Calculated properties

(101) surface of α-cristobalite SiO2 with 4.9 Q³ silanols/nm², band of the bend of OH bonded to Si (mixed with the Si-O stretch of OH bonded to Si; motion of the slab's own bonds; the higher in wavenumber of 2 such; one mode per cell) at the reacting site after the step O-HfCl3* + H2O2 → O-HfCl2(OOH)* + HCl (earlier: HfCl4 binds at O-H and loses Cl as HCl), cell area 1.6 nm²; GGA-PBEsol (remark: not checked against measurements; the product may have lower forms); infrared intensity (per cell, field normal to the surface) 40 km/mol